Relaxed structures from a DFT study of these cases:
- a C dangling bond (backed by three C, a C on a Si site of the top layer) with added NH2 near the interface of SiO2 on the polar faces of 4H-SiC (model 4)
- a C dangling bond (backed by three C, a C on a Si site of the top layer) near the interface of SiO2 on the polar faces of 4H-SiC (model 4)

They can include metastable forms and reference structures, such as a clean host or a free molecule. Learned potentials proposed many of the starting structures, and made any amorphous part.

A periodic cell (C92H9NO62Si118), relaxed in r2SCAN:
282
Lattice="11.0972 0 0 -0.4268 11.089 0 -0.2095 -0.4619 25.8273" pbc="T T T"
C 8.885 4.113 0.644
C 10.212 9.209 0.552
C 1.645 0.387 0.706
C 9.737 1.116 0.715
C 6.712 1.911 0.684
C 0.762 3.323 0.707
C 7.176 9.957 0.685
C 4.18 10.659 0.738
C 3.768 2.568 0.825
C 5.921 4.71 0.807
C 2.946 5.527 0.774
C -0.045 6.273 0.757
C 8.045 7.026 0.788
C 5.07 7.73 0.822
C 2.182 8.554 0.76
Si 6.315 0.146 1.254
Si 0.351 1.601 1.34
Si 8.45 2.365 1.296
Si 10.594 4.563 1.339
Si 1.679 6.781 1.301
Si 9.769 7.514 1.306
Si 0.804 9.741 1.307
Si 8.919 10.453 1.257
Si 3.348 0.835 1.372
Si 2.479 3.811 1.352
Si 7.627 5.298 1.369
Si 4.644 6 1.359
Si 6.77 8.232 1.381
Si 5.445 3.05 1.513
Si 3.841 8.965 1.51
C 6.349 0.123 3.193
C 0.363 1.593 3.23
C 8.47 2.344 3.209
C 10.602 4.552 3.232
C 1.662 6.785 3.216
C 9.764 7.519 3.214
C 0.795 9.72 3.211
C 8.912 10.456 3.18
C 3.354 0.841 3.262
C 5.477 3.055 3.346
C 2.49 3.808 3.252
C 7.625 5.289 3.26
C 4.655 6.012 3.261
C 6.775 8.251 3.264
C 3.809 8.981 3.344
Si 9.75 1.099 3.838
Si -0.053 6.286 3.844
Si 10.183 9.234 3.846
Si 7.202 9.981 3.845
Si 1.642 0.357 3.862
Si 6.779 1.828 3.882
Si 3.759 2.568 3.907
Si 0.783 3.32 3.866
Si 8.903 4.057 3.87
Si 5.925 4.793 3.908
Si 2.931 5.537 3.861
Si 8.062 7.02 3.87
Si 5.085 7.738 3.912
Si 2.075 8.493 3.879
Si 4.229 10.722 3.891
C 9.75 1.099 5.738
C 2.929 5.538 5.748
C -0.059 6.279 5.738
C 10.181 9.238 5.739
C 7.199 9.981 5.744
C 1.644 0.361 5.751
C 6.779 1.833 5.771
C 3.774 2.573 5.78
C 0.785 3.316 5.751
C 8.904 4.051 5.758
C 5.925 4.795 5.782
C 8.055 7.016 5.758
C 5.073 7.75 5.784
C 2.07 8.497 5.761
C 4.222 10.72 5.773
Si 8.054 0.605 6.401
Si 5.069 1.347 6.41
Si 2.064 2.09 6.392
Si 10.18 2.82 6.394
Si 7.204 3.559 6.407
Si 4.209 4.303 6.388
Si 1.218 5.043 6.373
Si 9.332 5.779 6.382
Si 6.347 6.519 6.406
Si 3.356 7.261 6.389
Si 0.361 8.004 6.382
Si 8.475 8.746 6.381
Si 5.499 9.483 6.402
Si 2.506 10.224 6.389
Si 10.605 10.962 6.379
C -0.064 -0.119 8.274
C 8.05 0.607 8.3
C 5.069 1.344 8.305
C 2.068 2.099 8.278
C 10.181 2.818 8.299
C 7.204 3.56 8.304
C 4.212 4.299 8.268
C 1.218 5.042 8.259
C 9.326 5.778 8.275
C 6.334 6.52 8.289
C 3.355 7.26 8.277
C 0.359 8.006 8.276
C 8.47 8.746 8.277
C 5.496 9.484 8.303
C 2.507 10.226 8.28
Si 1.65 0.377 8.891
Si 9.749 1.093 8.937
Si 6.775 1.838 8.94
Si 3.782 2.58 8.897
Si 0.789 3.331 8.916
Si 8.913 4.057 8.932
Si 5.913 4.79 8.908
Si 2.93 5.524 8.882
Si -0.061 6.268 8.884
Si 8.039 7.013 8.891
Si 5.057 7.759 8.917
Si 2.077 8.496 8.892
Si 10.176 9.249 8.893
Si 7.203 9.977 8.937
Si 4.211 10.708 8.937
C 2.932 5.509 10.75
C 1.655 0.39 10.76
C 9.741 1.09 10.844
C 6.774 1.84 10.838
C 3.785 2.574 10.77
C 0.788 3.338 10.814
C 8.917 4.062 10.837
C 5.906 4.785 10.79
C -0.057 6.267 10.758
C 8.032 7.013 10.761
C 5.053 7.761 10.81
C 2.075 8.492 10.768
C 10.179 9.255 10.773
C 7.201 9.981 10.842
C 4.208 10.702 10.844
Si 9.757 7.511 11.33
Si 3.36 0.876 11.429
Si 0.36 1.605 11.412
Si 5.466 3.059 11.438
Si 2.518 3.784 11.428
Si 7.608 5.287 11.414
Si 4.62 6.025 11.394
Si 1.661 6.746 11.355
Si 6.77 8.252 11.432
Si 0.805 9.753 11.359
Si 6.344 0.119 11.49
Si 8.477 2.344 11.491
Si 10.621 4.581 11.493
Si 3.754 8.971 11.477
Si 8.908 10.444 11.516
C 9.75 7.509 13.148
C 1.694 6.695 13.197
C 0.844 9.801 13.203
C 3.397 1.014 13.341
C 0.342 1.611 13.271
C 5.322 3.013 13.348
C 2.627 3.666 13.336
C 7.57 5.277 13.299
C 4.599 6.029 13.265
C 6.776 8.246 13.326
C 6.34 0.122 13.398
C 8.459 2.357 13.412
C 3.732 8.967 13.441
C 10.645 4.607 13.5
C 8.914 10.413 13.545
C 3.818 2.53 13.831
Si 8.098 7.017 13.823
Si 1.657 0.421 13.864
Si 5.817 4.781 13.885
Si 2.93 5.46 13.877
Si 0.001 6.477 13.938
Si 5.083 7.708 13.928
Si 1.903 8.424 13.928
Si 10.347 9.104 13.944
Si 9.767 1.106 13.999
Si 6.727 1.861 14.03
Si 0.852 3.286 13.965
Si 8.862 4.111 14.024
Si 4.18 10.739 13.984
Si 7.132 9.939 14.076
N 3.962 2.406 15.25
C 0.381 8.013 15.156
O 8.428 6.983 15.437
O 1.483 0.463 15.518
O 5.651 4.905 15.523
O 2.817 5.454 15.514
O 5.361 7.506 15.547
O 10.026 1.198 15.637
O 0.844 3.024 15.615
O 4.212 10.547 15.616
O 6.979 1.94 15.653
H 3.131 2.075 15.718
H 4.292 3.252 15.69
O 8.608 4.354 15.65
O 6.767 9.87 15.709
Si 0.43 1.539 16.177
H 0.385 8.071 16.238
Si 8.455 5.749 16.493
Si 5.607 6.215 16.51
Si 5.431 10.189 16.621
Si 2.896 5.51 17.124
Si 6.725 1.847 17.242
O 7.04 6.023 17.298
O 9.779 5.75 17.408
O 1.442 6.106 17.543
O 4.305 6.275 17.482
O 6.161 0.38 17.552
O 5.597 2.932 17.635
O 0.551 1.461 17.763
O 4.897 9.169 17.787
O 3.211 4.11 17.887
O 8.027 1.954 18.221
Si -0.028 6.219 18.242
O -0.354 7.776 18.578
Si 4.483 3.456 18.676
Si 0.235 0.887 19.236
O 10.494 10.393 19.155
Si 4.583 9.621 19.325
O 3.921 -0.275 19.448
O 3.769 2.277 19.468
O 0.047 5.25 19.558
Si -0.019 8.962 19.626
O 5.354 4.352 19.727
O 10.122 1.796 19.828
Si 8.498 1.963 19.785
O 1.584 9.013 19.764
O 5.949 10.038 20.023
O 1.592 0.955 20.118
Si 3.211 0.969 20.184
O 2.256 6.476 20.235
O 4.034 8.373 20.212
O 7.9 3.378 20.358
Si 2.53 8.029 20.633
O 7.978 0.765 20.762
Si 1.089 5.462 20.76
Si 6.432 3.892 20.864
O 8.242 9.262 20.934
O 10.576 8.495 21.096
Si 7.07 10.351 21.099
O 1.819 4.159 21.398
O 5.807 2.589 21.587
O 8.582 6.743 21.728
O 3.651 1.078 21.752
Si 9.152 8.257 21.799
O 6.554 5.127 21.895
O 0.399 6.18 22.037
O 2.144 8.217 22.212
Si 4.575 2.156 22.517
O 6.56 10.073 22.616
Si 7.5 6.102 22.758
O 3.791 3.507 22.949
Si 2.45 4.372 22.898
Si 1.392 7.025 23.036
O 2.619 5.952 23.302
O 6.641 7.373 23.379
O 9.184 8.564 23.405
Si 6.251 8.941 23.738
O 5.207 1.536 23.883
O 8.252 5.175 23.898
O 4.643 9.026 23.948
O 7.654 2.549 24.044
O 2.971 -0.35 24.139
O 1.004 1.431 24.105
O 10.123 3.244 24.09
O 1.472 3.928 24.079
O -0.02 10.059 24.072
O 0.329 7.466 24.177
Si 10.372 8.68 24.514
Si 8.657 3.726 24.579
Si 1.475 0.001 24.677
Si 0.476 2.843 24.688
Si 6.273 2.273 24.858
Si 3.468 9.62 24.873
O 7.043 9.458 25.058
O 5.742 3.833 25.215
O 2.454 8.323 25.197
H 9.533 0.664 25.442
H 2.774 5.075 25.511
H -0.259 5.793 25.49
H 7.795 6.565 25.525
H 3.624 2.119 25.559
H 4.803 7.274 25.557

A periodic cell (C92H9NO62Si118), relaxed in r2SCAN:
282
Lattice="11.0972 0 0 -0.4268 11.089 0 -0.2095 -0.4619 25.8273" pbc="T T T"
C 8.885 4.115 0.643
C 10.213 9.21 0.552
C 1.646 0.388 0.707
C 9.738 1.118 0.716
C 6.713 1.912 0.685
C 0.763 3.324 0.708
C 7.176 9.959 0.681
C 4.181 10.66 0.738
C 3.769 2.57 0.826
C 5.921 4.711 0.808
C 2.947 5.529 0.775
C -0.043 6.274 0.758
C 8.046 7.027 0.787
C 5.071 7.731 0.822
C 2.183 8.555 0.761
Si 6.315 0.147 1.254
Si 0.351 1.603 1.341
Si 8.451 2.367 1.296
Si 10.594 4.564 1.339
Si 1.68 6.782 1.302
Si 9.77 7.515 1.306
Si 0.805 9.742 1.308
Si 8.92 10.454 1.255
Si 3.349 0.836 1.373
Si 2.48 3.812 1.353
Si 7.628 5.299 1.37
Si 4.645 6.002 1.36
Si 6.771 8.234 1.379
Si 5.446 3.052 1.514
Si 3.842 8.966 1.511
C 6.35 0.124 3.193
C 0.365 1.594 3.231
C 8.472 2.345 3.21
C 10.604 4.553 3.233
C 1.663 6.786 3.217
C 9.766 7.52 3.215
C 0.796 9.721 3.212
C 8.913 10.457 3.18
C 3.356 0.842 3.263
C 5.478 3.055 3.347
C 2.491 3.808 3.252
C 7.626 5.29 3.26
C 4.657 6.013 3.262
C 6.777 8.252 3.263
C 3.811 8.982 3.345
Si 9.751 1.1 3.838
Si -0.052 6.287 3.845
Si 10.185 9.235 3.846
Si 7.204 9.982 3.845
Si 1.643 0.358 3.864
Si 6.781 1.829 3.883
Si 3.76 2.569 3.908
Si 0.784 3.32 3.867
Si 8.905 4.058 3.871
Si 5.926 4.794 3.908
Si 2.933 5.538 3.862
Si 8.063 7.021 3.87
Si 5.087 7.739 3.912
Si 2.077 8.494 3.88
Si 4.23 10.722 3.892
C 9.752 1.099 5.739
C 2.931 5.538 5.75
C -0.057 6.279 5.739
C 10.184 9.239 5.74
C 7.201 9.981 5.745
C 1.646 0.361 5.753
C 6.781 1.833 5.772
C 3.776 2.573 5.782
C 0.787 3.316 5.752
C 8.906 4.052 5.759
C 5.927 4.795 5.782
C 8.056 7.016 5.759
C 5.075 7.75 5.784
C 2.072 8.498 5.762
C 4.224 10.72 5.774
Si 8.056 0.606 6.401
Si 5.071 1.348 6.412
Si 2.066 2.091 6.394
Si 10.182 2.82 6.395
Si 7.206 3.559 6.407
Si 4.211 4.304 6.39
Si 1.22 5.043 6.374
Si 9.335 5.779 6.383
Si 6.349 6.519 6.407
Si 3.358 7.262 6.39
Si 0.364 8.005 6.383
Si 8.477 8.746 6.381
Si 5.5 9.483 6.403
Si 2.508 10.225 6.39
Si 10.607 10.963 6.38
C -0.061 -0.119 8.275
C 8.053 0.607 8.3
C 5.072 1.344 8.306
C 2.071 2.099 8.28
C 10.183 2.818 8.3
C 7.207 3.56 8.305
C 4.215 4.299 8.27
C 1.221 5.042 8.26
C 9.328 5.777 8.276
C 6.336 6.519 8.291
C 3.357 7.26 8.278
C 0.362 8.006 8.277
C 8.473 8.745 8.277
C 5.498 9.484 8.304
C 2.509 10.226 8.282
Si 1.653 0.377 8.894
Si 9.753 1.093 8.938
Si 6.778 1.839 8.941
Si 3.785 2.579 8.9
Si 0.791 3.33 8.918
Si 8.915 4.056 8.934
Si 5.915 4.789 8.911
Si 2.932 5.524 8.883
Si -0.058 6.267 8.886
Si 8.042 7.012 8.892
Si 5.059 7.758 8.918
Si 2.079 8.496 8.893
Si 10.179 9.249 8.894
Si 7.207 9.976 8.935
Si 4.213 10.707 8.938
C 1.658 0.39 10.765
C 9.745 1.089 10.846
C 6.778 1.84 10.838
C 3.789 2.574 10.773
C 0.79 3.338 10.817
C 8.919 4.061 10.839
C 5.908 4.783 10.793
C 2.935 5.509 10.75
C -0.054 6.267 10.758
C 8.035 7.011 10.761
C 5.055 7.76 10.813
C 2.078 8.492 10.771
C 10.183 9.254 10.774
C 7.206 9.978 10.839
C 4.21 10.701 10.846
Si 9.759 7.51 11.331
Si 3.362 0.877 11.434
Si 0.364 1.605 11.419
Si 5.47 3.057 11.448
Si 2.521 3.784 11.426
Si 7.609 5.285 11.417
Si 4.622 6.023 11.396
Si 1.664 6.745 11.356
Si 6.773 8.249 11.431
Si 0.808 9.753 11.363
Si 6.351 0.118 11.482
Si 8.482 2.342 11.492
Si 10.624 4.581 11.496
Si 3.758 8.97 11.478
Si 8.912 10.443 11.516
C 9.752 7.508 13.149
C 1.697 6.692 13.199
C 0.846 9.798 13.206
C 3.395 1.015 13.35
C 0.344 1.609 13.276
C 2.628 3.663 13.332
C 7.571 5.275 13.301
C 4.601 6.026 13.268
C 6.779 8.242 13.323
C 6.349 0.119 13.385
C 8.464 2.355 13.417
C 5.322 3.009 13.361
C 10.647 4.608 13.497
C 3.736 8.966 13.453
C 8.917 10.41 13.543
C 3.761 2.541 13.841
Si 8.101 7.014 13.824
Si 1.655 0.418 13.882
Si 5.818 4.773 13.891
Si 2.932 5.459 13.883
Si 0.001 6.474 13.939
Si 5.09 7.703 13.929
Si 1.901 8.422 13.934
Si 10.349 9.102 13.945
Si 9.773 1.101 14.01
Si 6.733 1.862 14.012
Si 0.847 3.283 13.982
Si 8.865 4.111 14.025
Si 4.191 10.739 13.962
Si 7.137 9.935 14.066
C 0.38 8.01 15.158
N 3.669 2.495 15.273
O 8.427 6.98 15.439
O 1.451 0.434 15.525
O 5.643 4.9 15.528
O 2.816 5.458 15.519
O 5.366 7.505 15.547
O 10.021 1.18 15.647
O 6.919 1.932 15.648
O 0.766 3.042 15.623
O 4.238 10.654 15.613
H 4.035 1.638 15.665
H 4.138 3.273 15.711
O 8.6 4.348 15.651
O 6.76 9.865 15.698
Si 0.434 1.54 16.183
H 0.381 8.068 16.239
Si 8.45 5.744 16.494
Si 5.602 6.212 16.511
Si 5.443 10.207 16.618
Si 2.888 5.517 17.131
Si 6.723 1.856 17.247
O 7.035 6.019 17.299
O 9.773 5.745 17.409
O 1.433 6.118 17.541
O 4.3 6.283 17.481
O 6.214 0.37 17.572
O 5.536 2.889 17.613
O 0.549 1.461 17.771
O 4.864 9.189 17.761
O 3.195 4.135 17.923
O 8.019 2.014 18.219
Si -0.036 6.217 18.242
O -0.369 7.771 18.584
Si 4.464 3.453 18.681
Si 0.231 0.882 19.237
O 10.484 10.39 19.155
Si 4.574 9.619 19.313
O 3.93 -0.264 19.456
O 3.75 2.289 19.495
O 0.042 5.244 19.556
Si -0.027 8.96 19.626
O 5.378 4.337 19.707
O 10.114 1.789 19.832
Si 8.495 1.973 19.786
O 1.577 9.013 19.754
O 5.957 9.996 20.002
O 1.584 0.943 20.128
Si 3.202 0.97 20.197
O 2.248 6.472 20.23
O 4.023 8.368 20.19
O 7.911 3.381 20.385
Si 2.522 8.026 20.622
O 7.948 0.762 20.732
Si 1.085 5.457 20.758
Si 6.434 3.891 20.868
O 8.253 9.273 20.936
O 10.579 8.493 21.1
Si 7.063 10.343 21.084
O 1.816 4.157 21.399
O 5.801 2.591 21.588
O 8.576 6.748 21.726
O 3.646 1.074 21.764
Si 9.153 8.26 21.802
O 6.545 5.133 21.893
O 0.395 6.176 22.035
O 2.141 8.216 22.203
Si 4.572 2.157 22.521
O 6.55 10.072 22.602
Si 7.495 6.105 22.756
Si 2.447 4.373 22.898
O 3.788 3.508 22.952
Si 1.39 7.025 23.03
O 2.617 5.954 23.298
O 6.638 7.377 23.379
O 9.183 8.564 23.408
Si 6.248 8.945 23.734
O 5.206 1.537 23.886
O 8.247 5.176 23.895
O 4.64 9.029 23.947
O 7.654 2.55 24.044
O 2.97 -0.348 24.14
O 1.002 1.433 24.106
O 10.122 3.248 24.09
O 1.471 3.931 24.082
O -0.021 10.061 24.072
O 0.33 7.469 24.173
Si 10.373 8.681 24.514
Si 8.655 3.728 24.578
Si 1.474 0.003 24.678
Si 0.475 2.845 24.689
Si 6.274 2.274 24.86
Si 3.467 9.623 24.874
O 7.04 9.467 25.052
O 5.743 3.834 25.216
O 2.454 8.325 25.198
H 9.535 0.667 25.443
H 2.775 5.076 25.512
H -0.257 5.795 25.49
H 7.798 6.566 25.524
H 3.625 2.12 25.56
H 4.802 7.275 25.557

A periodic cell (C92H9NO62Si118, charge +1, net moment 1 μB), relaxed in HSE06:
282
Lattice="11.0972 0 0 -0.4268 11.089 0 -0.2095 -0.4619 25.8273" pbc="T T T"
C 10.209 9.213 0.566
C 1.639 0.393 0.73
C 9.732 1.124 0.733
C 6.705 1.919 0.702
C 0.756 3.33 0.727
C 8.879 4.124 0.66
C 7.17 9.961 0.681
C 3.764 2.574 0.848
C 5.916 4.715 0.819
C 2.939 5.535 0.796
C -0.047 6.282 0.779
C 8.041 7.031 0.807
C 5.064 7.737 0.844
C 2.18 8.564 0.775
C 4.175 10.666 0.763
Si 6.312 0.151 1.266
Si 8.444 2.374 1.308
Si 1.676 6.792 1.321
Si 9.764 7.522 1.323
Si 0.799 9.746 1.323
Si 8.913 10.458 1.263
Si 3.343 0.841 1.392
Si 0.344 1.608 1.357
Si 2.473 3.818 1.37
Si 10.588 4.571 1.353
Si 7.62 5.305 1.388
Si 4.64 6.005 1.375
Si 6.766 8.24 1.394
Si 5.44 3.057 1.532
Si 3.836 8.972 1.532
C 6.347 0.129 3.205
C 0.359 1.6 3.246
C 8.466 2.35 3.222
C 10.597 4.559 3.247
C 1.658 6.793 3.233
C 9.76 7.526 3.23
C 0.79 9.726 3.226
C 8.907 10.461 3.189
C 3.35 0.847 3.28
C 2.485 3.814 3.268
C 7.619 5.295 3.276
C 4.652 6.017 3.276
C 6.772 8.258 3.277
C 5.473 3.06 3.365
C 3.806 8.987 3.365
Si 9.745 1.104 3.842
Si 1.637 0.363 3.871
Si 6.776 1.833 3.891
Si 3.754 2.574 3.917
Si 0.777 3.325 3.873
Si 8.898 4.063 3.877
Si 5.921 4.799 3.918
Si 2.928 5.544 3.869
Si -0.058 6.293 3.851
Si 8.057 7.026 3.878
Si 5.082 7.742 3.92
Si 2.07 8.501 3.889
Si 10.179 9.241 3.854
Si 7.199 9.987 3.852
Si 4.227 10.729 3.901
C 9.747 1.102 5.745
C -0.064 6.286 5.745
C 10.178 9.245 5.75
C 1.641 0.367 5.762
C 6.775 1.836 5.783
C 3.77 2.579 5.793
C 0.779 3.321 5.76
C 8.898 4.056 5.766
C 5.92 4.799 5.794
C 2.925 5.545 5.758
C 8.05 7.02 5.769
C 5.072 7.754 5.794
C 2.066 8.506 5.771
C 7.197 9.985 5.753
C 4.221 10.726 5.785
Si 8.052 0.609 6.402
Si 5.065 1.355 6.417
Si 2.06 2.096 6.394
Si 10.173 2.824 6.39
Si 7.199 3.563 6.408
Si 4.204 4.309 6.391
Si 1.212 5.05 6.369
Si 9.328 5.783 6.382
Si 6.344 6.522 6.41
Si 3.353 7.27 6.387
Si 0.358 8.011 6.383
Si 8.473 8.75 6.383
Si 5.497 9.487 6.404
Si 2.504 10.232 6.39
Si 10.604 10.969 6.382
C -0.059 -0.113 8.283
C 8.05 0.607 8.304
C 5.064 1.352 8.32
C 2.064 2.108 8.285
C 10.169 2.821 8.293
C 7.198 3.561 8.309
C 4.206 4.306 8.276
C 1.212 5.05 8.255
C 9.322 5.78 8.276
C 6.33 6.518 8.299
C 3.352 7.273 8.274
C 0.359 8.012 8.279
C 8.472 8.746 8.281
C 5.498 9.486 8.307
C 2.508 10.236 8.285
Si 1.655 0.387 8.891
Si 9.75 1.097 8.93
Si 6.777 1.838 8.934
Si 3.773 2.591 8.899
Si 0.772 3.338 8.894
Si 8.906 4.06 8.924
Si 5.906 4.786 8.908
Si 2.922 5.54 8.861
Si -0.066 6.274 8.874
Si 8.038 7.013 8.885
Si 5.055 7.76 8.911
Si 2.075 8.508 8.883
Si 10.179 9.254 8.889
Si 7.207 9.975 8.928
Si 4.214 10.709 8.93
C 2.922 5.536 10.724
C 1.672 0.405 10.777
C 9.749 1.09 10.844
C 6.78 1.833 10.839
C 3.769 2.594 10.798
C 0.757 3.347 10.784
C 8.904 4.065 10.834
C 5.894 4.771 10.807
C -0.064 6.276 10.751
C 8.029 7.007 10.758
C 5.052 7.756 10.81
C 2.075 8.511 10.764
C 10.188 9.262 10.773
C 7.213 9.971 10.834
C 4.22 10.699 10.844
Si 1.65 6.771 11.334
Si 9.752 7.519 11.317
Si 3.388 0.879 11.418
Si 0.367 1.62 11.399
Si 5.467 3.036 11.431
Si 2.466 3.833 11.376
Si 7.596 5.284 11.409
Si 4.607 6.018 11.382
Si 6.773 8.244 11.419
Si 0.811 9.769 11.36
Si 6.365 0.103 11.469
Si 8.489 2.343 11.476
Si 10.6 4.596 11.479
Si 3.757 8.964 11.465
Si 8.916 10.443 11.505
C 9.734 7.531 13.133
C 2.292 3.978 13.215
C 1.659 6.778 13.175
C 0.856 9.851 13.211
C 0.371 1.636 13.265
C 7.531 5.263 13.298
C 4.579 5.998 13.257
C 6.778 8.227 13.312
C 6.385 0.086 13.38
C 3.499 0.964 13.354
C 8.509 2.35 13.405
C 5.382 2.925 13.371
C 3.739 8.927 13.44
C 10.57 4.654 13.486
C 8.93 10.408 13.533
Si 8.095 7.005 13.813
Si 1.691 0.459 13.872
C 4.197 2.174 13.95
Si 5.796 4.758 13.899
Si 2.876 5.574 13.877
Si -0.023 6.512 13.922
Si 5.097 7.672 13.912
Si 1.884 8.464 13.929
Si 10.348 9.12 13.926
Si 9.811 1.088 13.984
Si 6.841 1.796 14.015
Si 0.737 3.344 13.964
Si 8.832 4.124 14.016
Si 4.255 10.639 13.965
Si 7.163 9.903 14.062
C 0.369 8.038 15.143
N 3.938 2.406 15.207
O 8.441 6.96 15.42
O 1.579 0.57 15.525
O 5.6 4.859 15.529
O 2.808 5.493 15.504
O 5.375 7.467 15.525
O 10.075 1.158 15.619
O 6.964 1.906 15.641
O 0.796 3.073 15.605
O 8.584 4.339 15.642
O 4.265 10.589 15.603
H 3.262 1.837 15.7
H 4.452 3.105 15.731
O 6.78 9.827 15.687
Si 0.448 1.578 16.181
H 0.348 8.097 16.224
Si 8.455 5.736 16.486
Si 5.593 6.188 16.506
Si 5.468 10.163 16.622
Si 2.891 5.507 17.117
Si 6.755 1.817 17.246
O 7.03 5.999 17.269
O 9.776 5.735 17.396
O 1.433 6.069 17.545
O 4.295 6.278 17.474
O 6.251 0.333 17.55
O 5.548 2.84 17.576
O 0.557 1.48 17.761
O 3.247 4.087 17.821
O 4.881 9.169 17.773
O 8.031 1.991 18.224
Si -0.037 6.205 18.244
O -0.35 7.767 18.55
Si 4.49 3.426 18.653
O 10.508 10.385 19.114
Si 0.242 0.874 19.228
Si 4.576 9.605 19.326
O 3.94 -0.269 19.454
O 3.747 2.279 19.455
O 0.023 5.249 19.563
Si -0.024 8.952 19.605
O 5.407 4.312 19.66
O 1.576 9.001 19.75
O 10.119 1.764 19.823
Si 8.502 1.955 19.797
O 5.951 9.989 20.018
O 1.597 0.94 20.105
Si 3.214 0.968 20.19
O 2.229 6.465 20.233
O 4.012 8.355 20.189
O 7.92 3.37 20.373
Si 2.512 8.015 20.626
O 7.942 0.756 20.739
Si 1.06 5.461 20.772
Si 6.448 3.894 20.852
O 8.249 9.282 20.95
O 10.56 8.488 21.065
Si 7.055 10.339 21.104
O 1.779 4.159 21.411
O 5.802 2.608 21.576
O 3.657 1.098 21.749
O 8.569 6.758 21.735
Si 9.151 8.265 21.804
O 6.552 5.147 21.858
O 0.373 6.189 22.039
O 2.131 8.207 22.2
Si 4.576 2.182 22.515
O 6.536 10.065 22.615
Si 7.484 6.111 22.754
O 3.787 3.533 22.919
Si 2.431 4.371 22.9
Si 1.375 7.025 23.032
O 2.59 5.949 23.3
O 6.625 7.378 23.378
O 9.199 8.569 23.406
Si 6.234 8.941 23.748
O 5.203 1.575 23.886
O 8.219 5.178 23.897
O 4.63 9.034 23.974
O 0.965 1.425 24.132
O 7.653 2.556 24.071
O 10.12 3.279 24.111
O 1.489 3.902 24.096
O -0.015 10.057 24.093
O 2.965 -0.339 24.169
O 0.331 7.469 24.184
Si 10.376 8.681 24.525
Si 8.647 3.742 24.593
Si 1.466 0.006 24.702
Si 0.466 2.847 24.707
Si 6.268 2.289 24.878
Si 3.458 9.628 24.901
O 7.027 9.447 25.069
O 5.74 3.842 25.247
O 2.446 8.336 25.233
H 9.532 0.676 25.461
H 2.762 5.081 25.533
H -0.258 5.808 25.512
H 7.792 6.563 25.544
H 3.624 2.122 25.583
H 4.793 7.285 25.58
